Relaxed structures from a DFT study of a Ga vacancy near the interface of SiO2 on the polar faces of Al0.25Ga0.75N

They can include metastable forms and reference structures, such as a clean host or a free molecule. Learned potentials proposed many of the starting structures, and made any amorphous part.

A periodic cell (Al20Ga58H6N75O73Si33, charge +2, net moment 1 μB), relaxed in r2SCAN:
265
Lattice="11.4786 0 0 -0.4415 11.4701 0 0.8757 -0.6175 24.9292" pbc="T T T"
N 2.346 8.793 0.429
N 8.529 7.161 0.495
N 4.682 11.033 0.545
N 9.422 4.144 0.686
N 6.27 4.894 0.736
N 3.325 5.708 0.706
N 0.172 6.448 0.707
N 5.456 7.922 0.659
N 1.052 3.408 0.837
N 10.766 9.545 0.842
N 1.916 0.406 0.945
N 10.378 1.109 0.942
N 7.242 1.897 0.857
N 4.168 2.717 0.927
N 7.835 10.311 0.853
Ga 3.85 0.859 1.176
Ga 8.056 5.404 1.246
Ga 4.134 9.277 1.189
Al 1.075 10 1.18
Ga 6.839 0.068 1.318
Ga 11.164 4.708 1.329
Ga 1.946 7.005 1.258
Ga 10.315 7.709 1.256
Ga 7.25 8.498 1.289
Al 0.58 1.686 1.4
Ga 9.024 2.387 1.393
Ga 2.81 3.981 1.405
Al 5.047 6.172 1.359
Ga 5.946 3.18 1.487
Al 9.522 10.829 1.468
N 3.797 0.861 3.244
N 8.07 5.466 3.245
N 1.998 6.993 3.228
N 7.199 8.478 3.247
N 4.154 9.223 3.181
N 1.155 9.945 3.159
N 6.822 0.082 3.283
Ga 2.005 0.31 3.349
N 0.649 1.638 3.317
N 8.996 2.405 3.345
N 2.828 3.986 3.345
N 11.191 4.688 3.283
N 5.032 6.217 3.265
N 10.333 7.769 3.275
N 5.936 3.211 3.405
N 9.514 10.771 3.363
Ga 10.33 1.123 3.91
Ga 7.227 1.868 3.945
Ga 4.147 2.664 3.903
Ga 1.057 3.445 3.919
Ga 9.409 4.217 3.914
Al 6.349 4.989 3.905
Al 3.288 5.747 3.896
Ga 0.204 6.486 3.868
Ga 8.56 7.24 3.904
Al 5.459 7.983 3.855
Al 2.449 8.726 3.911
Ga 10.901 9.538 3.942
Ga 7.696 10.255 3.902
Ga 4.62 10.993 3.858
N 2.558 8.599 5.732
N 10.274 1.127 5.85
N 6.35 4.986 5.804
N 3.253 5.694 5.797
N 0.205 6.457 5.842
N 5.487 8.02 5.766
N 4.637 10.987 5.837
N 7.174 1.835 5.889
N 4.101 2.627 5.853
N 0.993 3.433 5.861
N 9.445 4.226 5.866
N 8.602 7.292 5.861
N 7.657 10.303 5.865
N 10.97 9.651 6.068
Al 11.174 4.734 6.449
Al 1.969 6.99 6.37
Al 4.137 9.208 6.399
Al 6.81 0.071 6.477
Ga 4.019 0.886 6.549
Ga 8.924 2.441 6.457
Ga 5.921 3.223 6.48
Ga 2.782 3.952 6.462
Ga 8.1 5.5 6.517
Ga 5.013 6.256 6.481
Ga 10.383 7.755 6.521
Ga 7.205 8.498 6.509
Ga 9.4 10.823 6.503
Ga 0.375 1.799 6.578
N 0.56 10.384 6.724
N 0.837 10.123 8.131
N 11.156 4.665 8.329
N 1.888 6.942 8.283
N 4.142 9.243 8.322
N 6.713 0.116 8.367
N 3.618 0.873 8.389
N 0.594 1.602 8.419
N 8.936 2.393 8.369
N 5.824 3.225 8.426
N 2.777 3.919 8.385
N 10.232 7.755 8.441
N 9.362 10.787 8.412
N 8.006 5.444 8.463
N 5.035 6.247 8.476
N 7.1 8.485 8.469
Ga 2.307 8.771 8.723
Al 1.888 0.373 8.983
Ga 10.226 1.104 9.021
Ga 7.167 1.915 9.04
Al 4.078 2.7 8.953
Ga 9.385 4.174 9.031
Ga 3.251 5.701 9.017
Ga 0.091 6.459 8.951
Ga 7.594 10.281 9.035
Ga 4.535 11.011 9.041
Ga 1.01 3.429 9.072
Al 6.287 4.956 9.135
Ga 8.465 7.231 9.13
Al 5.377 8.005 9.138
Ga 10.655 9.521 9.102
N 2.284 8.755 10.687
N 4.04 2.734 10.773
N 1.94 0.381 10.919
N 10.254 1.124 10.895
N 9.401 4.109 10.932
N 11.598 6.498 10.867
N 7.644 10.299 10.938
N 7.216 1.926 10.98
N 0.959 3.311 10.993
N 3.159 5.75 10.994
N 4.489 11.035 11.006
N 6.273 4.934 11.089
Al 1.841 7.006 11.111
N 8.486 7.248 11.062
N 5.283 8.084 11.121
N 10.777 9.59 11.067
Ga 6.751 0.126 11.545
Ga 3.762 1.013 11.508
Ga 11.162 4.683 11.54
Al 0.512 1.532 11.555
Al 8.983 2.383 11.584
Ga 5.776 3.091 11.597
Al 3.869 9.334 11.591
Ga 1.13 10.055 11.565
Ga 9.38 10.838 11.597
Ga 2.711 3.924 11.664
Ga 8.117 5.408 11.679
Ga 7.158 8.544 11.698
Ga 4.93 6.22 11.805
Ga 10.287 7.737 11.758
O 5.014 1.962 13.016
O 2.585 9.68 13.034
O 11.693 0.894 13.156
H 2.792 3.824 13.177
O 6.924 -0.031 13.308
O 9.309 2.12 13.259
O 11.365 5.143 13.266
H 10.501 7.883 13.266
O 8.671 5.228 13.376
O 7.461 8.918 13.46
O 4.952 6.006 13.618
O 9.053 11.019 13.73
Si 10.288 1.06 13.969
Si 7.446 10.407 14.062
Si 10.058 5.22 14.2
Si 5.162 2.279 14.637
O 3.273 7.701 14.575
Si 2.955 9.27 14.644
O 6.35 3.412 14.729
O 4.313 10.109 14.82
Si 4.114 6.354 14.96
O 3.688 2.733 15.118
O 10.128 3.975 15.215
O 10.07 6.54 15.167
O 2.963 5.24 15.262
O 10.633 1.436 15.493
O 5.57 1.032 15.56
O 6.839 10.46 15.57
O 1.126 3.241 15.688
Si 2.658 3.753 15.836
O 1.859 9.531 15.796
Si 5.289 10.924 15.834
O 7.724 5.582 15.868
Si 11.045 2.941 16.02
Si 7.088 4.07 16.037
O 5.018 6.598 16.32
Si 8.916 6.659 16.28
O 8.61 8.258 16.497
O 10.911 9.623 16.629
O 8.096 3 16.711
O 5.88 4.272 17.104
Si 0.955 9.371 17.157
Si 9.46 9.374 17.329
O 4.75 10.562 17.306
O 2.955 3.753 17.403
O 10.58 3.042 17.577
Si 5.556 5.764 17.647
O 8.621 10.741 17.586
O 9.434 6.169 17.735
O 1.081 7.912 17.899
Si 9.017 2.952 18.059
O 1.416 10.511 18.24
O 6.887 6.274 18.473
O 4.359 5.628 18.714
Si 3.112 4.59 18.756
O 9.852 8.891 18.832
Si 8.44 0.015 18.909
O 8.814 1.574 18.853
Si 8.393 5.766 18.913
Si 4.877 10.999 18.863
O 8.528 4.152 19.049
O 1.804 5.516 18.984
O 6.865 -0.137 19.066
O 4.48 0.896 19.133
Si 1.367 7.046 19.268
Si 1.65 -0.391 19.761
O 3.386 3.422 19.833
O 4.404 9.727 19.77
O 2.075 1.158 19.969
O 2.582 7.789 20.037
Si 3.556 1.839 20.091
Si 9.912 9.826 20.165
O 8.611 10.766 20.232
O 11.152 10.855 20.18
O 8.876 6.469 20.285
O 11.551 6.891 20.252
Si 3.237 9.103 20.704
O 2.1 10.249 20.832
Si 10.161 7.115 21.031
O 9.989 8.706 21.312
O 4.272 1.848 21.549
O 5.821 -0.253 22.056
O 3.649 8.697 22.24
Si 5.257 1.143 22.588
O 10.125 6.445 22.55
O 6.189 8.612 23.107
O 5.37 4.177 23.218
O 1.576 7.304 23.235
O 11.512 4.251 23.291
O 6.445 1.928 23.376
O 10.219 1.891 23.395
O 8.809 4.087 23.377
O 2.767 4.693 23.355
O 7.431 6.224 23.389
O 4.703 6.604 23.518
Si 2.74 8.346 23.541
Ga 6.085 10.349 23.454
O 8.262 -0.579 23.571
O 1.581 0.869 23.585
O 8.753 8.303 23.599
O 10.395 10.31 23.611
Ga 7.044 3.719 23.698
Ga 1.2 5.57 23.662
Si 8.99 6.715 23.67
O 4.182 0.581 23.786
Si 10.234 3.443 23.791
Si 4.226 5.07 23.828
Si 6.184 7.22 23.805
O 2.023 9.825 23.789
Ga 11.292 0.561 23.866
Si 8.919 9.831 24
Si 2.748 -0.082 24.074
H 1.955 2.8 24.739
H 8.081 1.26 24.76
H 5.166 2.184 24.844
H 11.546 9.016 24.751

A periodic cell (Al20Ga58H6N75O73Si33, charge -3), relaxed in r2SCAN:
265
Lattice="11.4786 0 0 -0.4415 11.4701 0 0.8757 -0.6175 24.9292" pbc="T T T"
N 2.258 8.841 0.409
N 8.46 7.184 0.481
N 9.365 4.153 0.643
N 4.586 11.056 0.557
N 6.209 4.887 0.719
N 3.263 5.706 0.683
N 0.123 6.437 0.661
N 5.394 7.923 0.656
N 1.832 0.399 0.828
N 7.186 1.898 0.838
N 0.998 3.382 0.818
N 10.722 9.564 0.804
N 7.748 10.322 0.796
N 10.336 1.132 0.891
N 4.092 2.688 0.932
Ga 7.999 5.404 1.249
Ga 10.267 7.714 1.232
Ga 4.056 9.292 1.212
Ga 6.755 0.08 1.344
Ga 3.695 0.837 1.315
Ga 11.119 4.691 1.324
Ga 1.882 7.023 1.254
Ga 7.184 8.517 1.309
Al 1.012 10.056 1.306
Ga 8.974 2.388 1.391
Ga 2.746 3.966 1.423
Al 4.981 6.168 1.365
Al 9.451 10.848 1.42
Al 0.557 1.644 1.454
Ga 5.867 3.16 1.49
N 7.988 5.444 3.216
N 1.928 6.994 3.204
N 10.237 7.71 3.173
N 7.12 8.483 3.234
N 4.073 9.221 3.173
N 1.065 9.969 3.182
N 6.732 0.086 3.274
N 3.68 0.841 3.255
N 0.577 1.637 3.293
N 8.924 2.408 3.319
N 2.764 3.987 3.34
N 11.125 4.68 3.252
N 4.963 6.212 3.254
N 9.398 10.803 3.266
N 5.861 3.202 3.39
Ga 10.281 1.118 3.911
Ga 0.985 3.418 3.945
Ga 9.351 4.208 3.911
Al 6.273 4.97 3.913
Al 3.211 5.745 3.908
Ga 0.125 6.48 3.857
Ga 8.486 7.224 3.883
Al 5.377 7.987 3.861
Al 2.338 8.748 3.925
Ga 10.755 9.507 3.92
Ga 7.631 10.275 3.912
Ga 4.521 11.01 3.903
Ga 1.896 0.293 3.959
Ga 7.163 1.87 3.955
Ga 4.068 2.63 3.951
N 2.52 8.572 5.722
N 1.914 0.474 5.804
N 10.251 1.125 5.831
N 6.279 4.961 5.8
N 3.195 5.695 5.798
N 0.144 6.437 5.813
N 8.465 7.201 5.819
N 5.42 8.009 5.757
N 10.565 9.469 5.759
N 7.537 10.321 5.848
N 7.141 1.841 5.886
N 4.097 2.645 5.88
N 0.932 3.471 5.862
N 9.391 4.211 5.852
N 4.55 11 5.854
Ga 3.615 0.807 6.443
Ga 0.575 1.6 6.416
Ga 8.934 2.394 6.435
Ga 2.734 3.923 6.437
Al 11.134 4.709 6.432
Al 1.9 6.996 6.367
Ga 10.271 7.76 6.392
Al 4.075 9.223 6.387
Ga 9.397 10.766 6.384
Al 6.695 0.084 6.453
Ga 5.848 3.187 6.479
Ga 8.025 5.454 6.498
Ga 4.954 6.246 6.469
Ga 7.157 8.501 6.456
N 11.122 4.672 8.324
N 1.88 6.931 8.29
N 10.201 7.723 8.347
N 4.145 9.216 8.319
N 9.336 10.798 8.331
N 6.688 0.111 8.352
N 3.628 0.886 8.429
N 0.561 1.612 8.371
N 8.914 2.396 8.359
N 5.815 3.227 8.444
N 2.765 3.902 8.39
N 7.092 8.472 8.432
N 7.976 5.428 8.458
N 5.011 6.231 8.48
Ga 2.331 8.749 8.792
N 0.985 10.082 8.814
Al 1.868 0.393 8.906
Ga 10.248 1.108 8.929
Al 4.074 2.669 8.936
Ga 0.072 6.473 8.905
Ga 10.649 9.512 8.893
Ga 7.153 1.899 9.003
Ga 0.975 3.398 9.004
Ga 9.363 4.168 9.01
Ga 3.222 5.679 9.01
Ga 7.58 10.283 8.954
Ga 4.499 11.009 8.981
Al 6.27 4.947 9.129
Ga 8.461 7.225 9.074
Al 5.379 7.997 9.109
N 4.057 2.693 10.803
N 11.59 6.499 10.836
N 2.348 8.667 10.824
N 1.874 0.443 10.906
N 10.238 1.128 10.851
N 7.213 1.899 10.95
N 9.388 4.105 10.937
N 10.623 9.527 10.944
Ga 0.991 10.031 10.882
N 7.593 10.298 10.882
N 0.949 3.329 10.959
N 3.163 5.708 11.025
N 8.479 7.22 11.024
N 4.461 10.983 10.998
N 6.278 4.928 11.109
N 5.327 8.051 11.09
Al 1.838 6.965 11.167
Ga 3.657 0.916 11.276
Ga 9.35 10.826 11.42
Ga 6.704 0.113 11.51
Al 0.491 1.563 11.518
Al 8.965 2.363 11.544
Ga 11.165 4.695 11.488
Ga 5.799 3.077 11.589
Ga 7.175 8.534 11.642
Ga 2.707 3.875 11.652
Ga 8.129 5.41 11.682
Ga 10.27 7.755 11.694
Al 3.914 9.255 11.675
Ga 4.938 6.227 11.784
O 5.299 2.158 13.135
O 11.675 1.072 13.161
H 2.766 3.754 13.177
O 11.406 5.149 13.237
H 10.485 7.832 13.209
O 6.888 -0.108 13.282
O 9.233 2.156 13.255
O 3.107 9.266 13.252
O 8.715 5.306 13.412
O 7.542 8.912 13.414
O 4.969 6.216 13.64
O 9.066 11.071 13.74
Si 10.262 1.117 13.931
Si 7.508 10.406 13.999
Si 10.123 5.263 14.187
Si 5.379 2.372 14.719
O 6.477 3.569 14.949
Si 3.197 9.233 14.856
Si 4.32 6.341 15.104
O 3.868 2.708 15.222
O 10.254 4.03 15.238
O 10.181 6.562 15.21
O 4.303 10.354 15.156
O 3.121 5.235 15.268
O 3.62 7.769 15.341
O 10.652 1.482 15.471
O 6.984 10.457 15.544
O 5.884 1.159 15.668
O 1.269 3.227 15.666
Si 2.801 3.749 15.827
O 1.855 9.522 15.769
Si 5.512 11.043 15.942
Si 11.173 2.95 15.975
O 7.939 5.521 16.08
Si 7.299 4.018 16.254
O 5.348 6.289 16.397
Si 9.091 6.657 16.378
O 8.693 8.237 16.599
O 10.922 9.707 16.72
O 8.337 2.908 16.809
Si 0.998 9.416 17.14
O 3.079 3.807 17.406
Si 9.486 9.394 17.426
O 6.21 4.114 17.466
O 5.207 10.673 17.48
O 10.82 3.037 17.576
O 8.576 10.71 17.747
Si 5.793 5.637 17.821
O 9.661 6.222 17.837
O 1.085 7.975 17.939
Si 9.29 2.92 18.131
O 1.519 10.565 18.193
O 7.094 6.236 18.639
Si 3.221 4.635 18.76
O 4.523 5.608 18.812
O 1.937 5.599 18.933
O 9.905 8.891 18.914
Si 5.522 -0.37 19.019
O 9.133 1.561 18.977
Si 8.629 5.759 19.002
Si 8.57 0.059 19.101
O 4.551 0.931 19.142
O 8.822 4.146 19.102
Si 1.473 7.107 19.277
O 7.005 0.113 19.412
Si 1.762 -0.351 19.715
O 3.411 3.463 19.84
O 4.574 9.777 19.837
O 2.138 1.208 19.917
O 2.717 7.871 19.967
Si 3.616 1.884 20.086
O 11.269 10.873 20.135
Si 10.057 9.823 20.239
O 11.721 6.868 20.329
O 9.071 6.469 20.375
O 8.754 10.752 20.383
Si 3.361 9.151 20.724
O 2.235 10.312 20.769
Si 10.344 7.116 21.139
O 10.242 8.713 21.373
O 4.341 1.91 21.517
O 5.748 -0.27 22.093
O 3.661 8.672 22.247
Si 5.232 1.152 22.61
O 10.194 6.473 22.648
O 6.16 8.624 23.122
O 5.333 4.166 23.202
O 11.477 4.246 23.239
O 1.558 7.304 23.182
O 10.179 1.913 23.326
O 8.76 4.087 23.322
O 2.742 4.713 23.289
O 1.523 0.874 23.441
O 6.443 1.924 23.358
O 7.415 6.262 23.368
O 8.17 -0.567 23.516
O 4.691 6.589 23.495
O 8.745 8.342 23.5
Si 2.675 8.389 23.539
Ga 5.987 10.354 23.536
O 1.974 9.872 23.593
O 10.302 10.372 23.559
O 4.092 0.663 23.721
Ga 7.004 3.713 23.725
Ga 1.169 5.566 23.661
Si 8.964 6.764 23.686
Si 10.188 3.454 23.762
Si 4.19 5.065 23.822
Si 6.149 7.228 23.818
Ga 11.26 0.602 23.865
Si 2.68 -0.06 24.011
Si 8.84 9.867 23.965
H 8.018 1.251 24.743
H 1.905 2.752 24.723
H 11.555 9.035 24.713
H 5.049 2.118 24.85

A periodic cell (Al20Ga58H6N75O73Si33, charge -2, net moment 1 μB), relaxed in r2SCAN:
265
Lattice="11.4786 0 0 -0.4415 11.4701 0 0.8757 -0.6175 24.9292" pbc="T T T"
N 2.26 8.835 0.409
N 8.459 7.178 0.473
N 9.364 4.153 0.648
N 4.584 11.055 0.556
N 6.207 4.888 0.723
N 3.261 5.706 0.686
N 0.121 6.438 0.662
N 5.391 7.922 0.655
N 1.831 0.402 0.831
N 7.184 1.898 0.84
N 0.997 3.386 0.817
N 10.72 9.562 0.803
N 7.745 10.318 0.798
N 10.333 1.133 0.89
N 4.093 2.691 0.936
Ga 7.996 5.404 1.243
Ga 1.882 7.023 1.248
Ga 10.262 7.71 1.215
Ga 4.057 9.29 1.204
Ga 6.753 0.079 1.335
Ga 3.697 0.84 1.298
Ga 11.118 4.693 1.319
Ga 7.182 8.513 1.297
Al 1.015 10.055 1.277
Al 0.554 1.649 1.439
Ga 8.972 2.389 1.385
Ga 2.746 3.969 1.418
Al 4.981 6.169 1.361
Al 9.447 10.851 1.404
Ga 5.869 3.163 1.488
N 7.991 5.449 3.217
N 1.93 6.998 3.204
N 10.239 7.717 3.172
N 7.121 8.484 3.23
N 4.074 9.224 3.172
N 1.067 9.971 3.17
N 6.733 0.088 3.272
N 3.68 0.843 3.252
N 0.578 1.641 3.287
N 8.926 2.41 3.318
N 2.765 3.991 3.34
N 11.127 4.685 3.253
N 4.964 6.216 3.254
N 9.4 10.804 3.262
N 5.862 3.204 3.392
Ga 1.896 0.298 3.894
Ga 10.28 1.125 3.902
Ga 4.07 2.637 3.94
Ga 0.987 3.426 3.935
Ga 9.351 4.212 3.907
Al 6.274 4.975 3.909
Al 3.215 5.749 3.903
Ga 0.132 6.482 3.851
Ga 8.483 7.227 3.875
Al 5.378 7.99 3.857
Al 2.348 8.746 3.914
Ga 10.759 9.511 3.85
Ga 7.626 10.276 3.898
Ga 4.524 11.01 3.897
Ga 7.164 1.872 3.951
N 2.508 8.595 5.722
N 10.538 9.481 5.72
N 1.905 0.497 5.764
N 10.253 1.137 5.827
N 9.396 4.221 5.849
N 6.283 4.968 5.798
N 3.198 5.707 5.797
N 0.153 6.446 5.813
N 8.485 7.231 5.818
N 5.42 8.017 5.758
N 7.556 10.322 5.842
N 7.143 1.844 5.882
N 4.08 2.635 5.872
N 0.939 3.465 5.858
N 4.555 11.001 5.853
Ga 0.555 1.622 6.439
Ga 8.929 2.409 6.439
Ga 2.738 3.937 6.439
Al 11.139 4.713 6.433
Al 1.91 7.007 6.377
Ga 10.287 7.742 6.416
Al 4.075 9.228 6.4
Ga 9.378 10.808 6.408
Al 6.703 0.09 6.456
Ga 3.633 0.801 6.457
Ga 5.847 3.187 6.475
Ga 8.032 5.465 6.497
Ga 4.96 6.252 6.476
Ga 7.153 8.508 6.467
N 11.13 4.685 8.319
N 1.887 6.951 8.296
N 4.145 9.229 8.33
N 9.352 10.804 8.336
N 6.698 0.118 8.351
N 3.628 0.893 8.416
N 0.575 1.614 8.379
N 8.922 2.4 8.36
N 5.818 3.232 8.433
N 2.769 3.916 8.383
N 10.216 7.746 8.354
N 7.097 8.484 8.436
N 7.983 5.441 8.451
N 5.017 6.245 8.483
Ga 2.338 8.762 8.835
N 0.996 10.103 8.84
Al 4.075 2.677 8.933
Ga 0.084 6.483 8.917
Al 1.887 0.413 8.968
Ga 10.256 1.116 8.953
Ga 7.157 1.908 9.007
Ga 0.982 3.412 9.008
Ga 9.37 4.177 9.007
Ga 3.226 5.691 9.016
Ga 10.658 9.529 8.954
Ga 7.59 10.293 8.969
Ga 4.504 11.028 8.995
Al 6.274 4.954 9.125
Ga 8.467 7.236 9.079
Al 5.38 8.012 9.124
N 4.057 2.713 10.787
N 11.596 6.512 10.843
N 1.907 0.467 10.948
N 10.253 1.136 10.865
N 9.393 4.115 10.926
N 2.357 8.678 10.871
Ga 1.009 10.054 10.938
N 7.612 10.307 10.887
N 7.215 1.911 10.955
N 0.953 3.347 10.954
N 3.166 5.72 11.021
N 8.487 7.229 11.023
N 10.636 9.546 10.976
N 4.476 11.016 10.988
N 6.281 4.931 11.096
N 5.327 8.073 11.108
Al 1.842 6.972 11.19
Ga 3.697 0.956 11.375
Ga 6.718 0.119 11.512
Al 0.505 1.587 11.536
Al 8.97 2.378 11.542
Ga 11.164 4.705 11.491
Ga 9.357 10.842 11.483
Ga 5.791 3.082 11.586
Ga 2.712 3.889 11.647
Ga 7.184 8.543 11.648
Ga 8.126 5.414 11.672
Ga 10.274 7.762 11.712
Al 3.924 9.312 11.698
Ga 4.943 6.232 11.778
O 5.198 2.073 13.085
O 11.684 1.13 13.183
H 2.765 3.742 13.168
O 11.385 5.146 13.241
H 10.49 7.832 13.225
O 6.89 -0.14 13.28
O 9.215 2.166 13.253
O 3.104 9.541 13.257
O 8.692 5.278 13.397
O 7.582 8.905 13.415
O 4.983 6.14 13.622
O 9.093 11.079 13.658
Si 10.258 1.143 13.927
Si 7.54 10.403 13.988
Si 10.096 5.248 14.185
Si 5.304 2.265 14.687
Si 3.186 9.202 14.832
O 6.431 3.444 14.905
Si 4.228 6.296 15.034
O 3.312 7.617 15.033
O 3.805 2.602 15.219
O 10.218 4.015 15.232
O 3.122 5.118 15.24
O 10.13 6.553 15.194
O 4.537 9.933 15.277
O 10.591 1.467 15.484
O 5.754 1 15.579
O 7.103 10.502 15.551
O 1.22 3.176 15.684
Si 2.763 3.664 15.838
O 1.917 9.587 15.81
Si 11.12 2.936 15.993
O 7.857 5.527 16.012
Si 5.578 10.929 15.963
Si 7.223 4.015 16.192
O 5.219 6.419 16.359
Si 9.029 6.65 16.351
O 8.685 8.241 16.603
O 10.928 9.708 16.71
O 8.251 2.929 16.813
Si 1.007 9.431 17.148
O 6.084 4.173 17.345
O 3.032 3.754 17.415
Si 9.492 9.394 17.429
O 5.296 10.691 17.522
O 10.742 3.047 17.582
Si 5.711 5.696 17.745
O 9.587 6.18 17.802
O 8.576 10.702 17.779
O 1.093 7.975 17.921
Si 9.209 2.932 18.133
O 1.506 10.569 18.22
O 7.025 6.253 18.576
Si 3.19 4.623 18.745
O 4.464 5.631 18.761
O 1.902 5.583 18.923
O 9.936 8.897 18.914
O 9.078 1.57 18.975
Si 8.549 5.762 18.977
Si 5.537 -0.375 19.058
Si 8.563 0.053 19.13
O 8.722 4.149 19.108
O 4.558 0.922 19.163
Si 1.447 7.097 19.262
O 7.009 0.092 19.499
Si 1.765 -0.343 19.74
O 3.427 3.472 19.842
O 4.563 9.755 19.835
O 2.142 1.217 19.932
O 2.675 7.864 19.981
Si 3.622 1.89 20.091
Si 10.068 9.822 20.248
O 11.28 10.875 20.181
O 9.01 6.491 20.338
O 11.676 6.853 20.294
O 8.774 10.758 20.404
Si 3.346 9.139 20.722
O 2.246 10.323 20.791
Si 10.301 7.106 21.104
O 10.224 8.7 21.375
O 4.34 1.924 21.528
O 5.734 -0.268 22.096
O 3.656 8.661 22.246
Si 5.229 1.157 22.613
O 10.16 6.449 22.611
O 6.155 8.623 23.123
O 5.328 4.16 23.209
O 11.474 4.243 23.247
O 1.546 7.305 23.19
O 10.167 1.91 23.334
O 8.757 4.093 23.334
O 2.736 4.706 23.297
O 1.518 0.873 23.448
O 6.442 1.921 23.37
O 7.402 6.253 23.367
O 8.167 -0.57 23.521
O 4.682 6.586 23.498
O 8.739 8.331 23.507
Si 2.673 8.382 23.533
Ga 5.984 10.352 23.526
O 1.976 9.867 23.609
O 10.302 10.362 23.572
O 4.091 0.667 23.732
Ga 7.001 3.712 23.721
Ga 1.165 5.564 23.653
Si 8.955 6.749 23.669
Si 10.184 3.453 23.764
Si 4.185 5.062 23.821
Si 6.142 7.224 23.813
Ga 11.253 0.598 23.855
Si 2.679 -0.059 24.009
Si 8.834 9.858 23.962
H 8.014 1.254 24.745
H 1.906 2.761 24.722
H 11.548 9.034 24.712
H 5.055 2.124 24.854
